Computed values

## orthorhombic Nb2S4Se4SnW in Pmm2
PBE+rVV10L results
remark: doubtful: it includes the strain energy of another functional's geometry
ΔH_mix relative to NbWS2Se2 (Pmm2) and NbSnS2Se2 (Pmm2): 62.54 meV/atom